Calculated properties

Formula & Case & Theory & Remark & Work function Φ [eV] \\
\hline
yttrium monochloride (YCl) & nanosheet, parallel-stacked bilayer, Cl on top of Cl & PBE+D3(BJ) & - & 4.77 \\
GeBi2SeTe3 & nanosheet, bilayer, twist angle 180°, Se above subsurface Te & LDA & doubtful & 4.36 \\